Relaxed structures from a DFT study of Ti substituting for Al at the Σ5 (310)[001] symmetric tilt grain boundary in θ-CuAl2

They can include metastable forms and reference structures, such as a clean host or a free molecule. Learned potentials proposed many of the starting structures, and made any amorphous part.

A bicrystal and its third vector (Al111Cu56Ti), relaxed in r2SCAN:
168
Lattice="9.5995 0 0.0001 -2.3999 9.4891 0.0001 0.0002 0.0003 26.6819" pbc="T T T"
Cu 1.181 1.061 0.001
Cu 3.587 1.058 0.001
Cu 5.98 1.058 0.001
Cu 8.386 1.059 0.001
Al -0.016 3.393 0.001
Al 4.783 3.394 0.001
Al 2.384 5.232 0.001
Al 7.18 5.228 0.001
Al -0.018 6.385 0.001
Al 4.783 6.391 0.001
Al 2.381 8.303 0.001
Al 7.182 8.307 0.001
Al -0.017 8.805 1.515
Al 4.782 8.808 1.52
Al 2.385 2.551 1.649
Al 7.185 2.552 1.646
Cu -1.189 4.744 1.985
Cu 1.158 4.742 1.987
Cu 3.609 4.744 1.987
Cu 5.957 4.743 1.989
Al -0.017 0.729 2.247
Al 4.783 0.731 2.249
Al 2.383 6.947 2.272
Al 7.182 6.946 2.27
Al -0.018 3.116 3.517
Al 4.781 3.117 3.518
Al -0.016 6.3 3.615
Al 4.782 6.301 3.619
Cu -1.213 8.558 3.787
Cu 1.179 8.561 3.789
Cu 3.586 8.561 3.793
Cu 5.977 8.561 3.791
Al 2.382 1.301 4.086
Al 7.182 1.304 4.076
Al 2.383 4.499 4.217
Al 7.184 4.499 4.215
Al 2.386 6.935 5.376
Al 7.177 6.93 5.377
Al -0.019 0.589 5.467
Al 4.783 0.599 5.466
Cu 1.184 2.83 5.74
Cu 3.58 2.836 5.74
Cu 5.985 2.834 5.733
Cu 8.379 2.825 5.733
Al -0.017 5.072 5.993
Al 4.783 5.082 6.004
Al -0.016 8.289 6.046
Al 4.782 8.304 6.061
Al 2.385 1.187 7.286
Al 7.177 1.204 7.309
Al 7.182 4.412 7.343
Al 2.381 4.41 7.362
Cu -1.215 6.65 7.604
Cu 1.182 6.653 7.6
Cu 3.582 6.667 7.614
Cu 5.981 6.662 7.621
Al 2.388 8.903 7.876
Al 7.178 8.895 7.883
Al -0.013 2.557 7.969
Al 4.78 2.562 7.968
Al -0.014 4.996 9.134
Al 4.776 5.003 9.135
Al -0.016 8.189 9.247
Al 4.777 8.211 9.265
Cu 1.185 0.917 9.532
Cu 3.584 0.926 9.533
Cu 5.983 0.962 9.584
Cu 8.378 0.953 9.582
Al 7.178 3.21 9.737
Al 2.385 3.177 9.757
Al 2.377 6.386 9.821
Al 7.194 6.381 9.824
Al 0.029 2.562 11.077
Al 4.739 2.574 11.106
Al 2.377 8.754 11.081
Al 7.19 8.76 11.09
Cu 1.208 4.762 11.345
Cu 3.554 4.774 11.34
Cu 8.353 4.748 11.368
Cu 6.012 4.77 11.354
Al -0.025 6.939 11.666
Al 4.784 6.967 11.696
Al 2.387 0.615 11.792
Al 7.178 0.741 11.851
Al 0.077 1.184 13.342
Al 4.701 1.157 13.342
Ti 2.412 2.981 13.342
Al 7.169 3.184 13.342
Al 0.009 4.241 13.342
Al 4.765 4.335 13.342
Al 2.377 6.036 13.342
Al 7.174 6.108 13.342
Cu 1.194 8.346 13.342
Cu -1.228 8.382 13.342
Cu 3.576 8.457 13.342
Cu 5.986 8.49 13.342
Al 7.178 0.741 14.833
Al 2.387 0.615 14.892
Al -0.025 6.939 15.018
Al 4.784 6.967 14.988
Cu 8.353 4.748 15.316
Cu 1.208 4.762 15.339
Cu 3.555 4.774 15.343
Cu 6.012 4.771 15.33
Al 0.029 2.563 15.606
Al 4.739 2.574 15.578
Al 2.377 8.754 15.603
Al 7.19 8.761 15.594
Al 2.386 3.177 16.926
Al 7.178 3.21 16.947
Al 2.377 6.387 16.863
Al 7.194 6.381 16.859
Cu 5.983 0.962 17.099
Cu 8.378 0.954 17.102
Cu 1.185 0.917 17.152
Cu 3.584 0.927 17.15
Al -0.016 8.19 17.437
Al 4.777 8.211 17.419
Al 4.776 5.004 17.549
Al -0.014 4.997 17.55
Al -0.013 2.557 18.715
Al 4.78 2.562 18.716
Al 2.388 8.903 18.808
Al 7.178 8.895 18.801
Cu -1.215 6.65 19.08
Cu 1.182 6.654 19.083
Cu 3.582 6.667 19.069
Cu 5.981 6.662 19.063
Al 2.381 4.41 19.322
Al 7.182 4.413 19.341
Al 2.386 1.187 19.398
Al 7.177 1.204 19.375
Al -0.016 8.29 20.638
Al 4.782 8.304 20.623
Al -0.017 5.073 20.691
Al 4.783 5.082 20.679
Cu 1.184 2.831 20.944
Cu 3.581 2.837 20.944
Cu 5.985 2.834 20.951
Cu 8.38 2.826 20.951
Al -0.018 0.59 21.216
Al 4.783 0.599 21.218
Al 2.387 6.935 21.308
Al 7.177 6.931 21.306
Al 2.383 4.499 22.467
Al 7.185 4.5 22.469
Al 2.382 1.301 22.598
Al 7.182 1.304 22.608
Cu -1.213 8.559 22.896
Cu 1.18 8.562 22.895
Cu 3.586 8.562 22.891
Cu 5.977 8.561 22.892
Al -0.015 6.301 23.069
Al 4.782 6.301 23.064
Al -0.018 3.117 23.167
Al 4.781 3.117 23.165
Al -0.017 0.73 24.436
Al 4.784 0.732 24.434
Al 2.384 6.947 24.412
Al 7.183 6.947 24.414
Cu -1.189 4.744 24.699
Cu 1.158 4.742 24.696
Cu 3.61 4.744 24.696
Cu 5.957 4.743 24.694
Al 2.386 2.552 25.035
Al 7.185 2.553 25.038
Al -0.016 8.806 25.169
Al 4.782 8.809 25.164

A bicrystal and its third vector (Al55Cu28Ti), relaxed in r2SCAN:
84
Lattice="4.7997 0 -0.0001 2.3999 9.4891 -0.0003 -0.0008 -0.0005 26.6626" pbc="T T T"
Cu 1.193 1.042 0.002
Cu 3.6 1.042 0.002
Al 4.796 3.38 0.001
Al 2.396 5.211 0.002
Al 4.796 6.37 0
Al 2.396 8.287 0.002
Al 4.796 8.791 1.515
Al 2.397 2.536 1.648
Cu 3.622 4.728 1.989
Cu 5.97 4.727 1.989
Al 4.796 0.72 2.247
Al 2.396 6.933 2.271
Al 4.796 3.104 3.522
Al 4.796 6.294 3.609
Cu 3.6 8.552 3.787
Cu 5.992 8.552 3.787
Al 2.396 1.294 4.081
Al 2.396 4.49 4.213
Al 2.396 6.92 5.367
Al 4.796 0.59 5.458
Cu 1.199 2.828 5.742
Cu 3.593 2.827 5.741
Al 4.796 5.074 5.992
Al 4.796 8.287 6.045
Al 2.396 1.186 7.295
Al 2.396 4.407 7.362
Cu 3.596 6.655 7.601
Cu 5.995 6.655 7.6
Al 2.396 8.899 7.872
Al 4.795 2.559 7.968
Al 4.794 5.01 9.135
Al 4.796 8.214 9.231
Cu 1.194 0.946 9.552
Cu 3.597 0.946 9.551
Al 2.395 3.193 9.779
Al 2.394 6.389 9.809
Al 4.794 2.592 11.102
Al 2.396 8.754 11.069
Cu 1.221 4.784 11.344
Cu 3.566 4.785 11.343
Al 4.794 6.971 11.646
Al 2.395 0.665 11.811
Al 4.795 1.186 13.332
Ti 2.391 3.024 13.33
Al 4.792 4.258 13.333
Al 2.394 6.036 13.333
Cu 3.582 8.4 13.334
Cu 6.008 8.398 13.333
Al 2.396 0.668 14.854
Al 4.794 6.97 15.02
Cu 1.221 4.783 15.322
Cu 3.566 4.783 15.322
Al 4.794 2.591 15.564
Al 2.395 8.754 15.597
Al 2.395 3.192 16.887
Al 2.395 6.389 16.856
Cu 1.195 0.944 17.115
Cu 3.597 0.945 17.114
Al 4.796 8.212 17.435
Al 4.795 5.008 17.531
Al 4.796 2.558 18.698
Al 2.396 8.898 18.794
Cu 3.596 6.653 19.065
Cu 5.996 6.653 19.065
Al 2.397 4.406 19.305
Al 2.397 1.184 19.371
Al 4.796 8.285 20.621
Al 4.797 5.072 20.674
Cu 1.2 2.826 20.925
Cu 3.593 2.826 20.926
Al 4.796 0.589 21.208
Al 2.396 6.918 21.299
Al 2.396 4.488 22.453
Al 2.396 1.292 22.586
Cu 3.599 8.551 22.879
Cu 5.992 8.551 22.879
Al 4.796 3.103 23.145
Al 4.795 6.292 23.057
Al 4.795 0.718 24.42
Al 2.395 6.932 24.395
Cu 3.621 4.727 24.678
Cu 5.969 4.727 24.678
Al 2.394 2.534 25.019
Al 4.795 8.79 25.151
